Calculations on Rb2MnI2Br4 in I4/mmm, no. 139 with r²SCAN+U+rVV10 yield an electronic density of states N(E_F) with SO coupling of 0.30 per eV per atom.
With DFT-r2SCAN, we obtain for the Ce-Au-Cd compound CeAuCd in P-62m, no. 189 an electronic density of states N(E_F) with SO coupling of 1.56 per eV per atom.
With DFT-r2SCAN, we obtain for Zr6SiTe2 in P-62m an electronic density of states N(E_F) with SO coupling of 0.78 per eV per atom.
Calculations on CsHg(SO4)2 in P-3, no. 147 with DFT-r2SCAN yield an electronic density of states N(E_F) with SO coupling of 0.41 per eV per atom.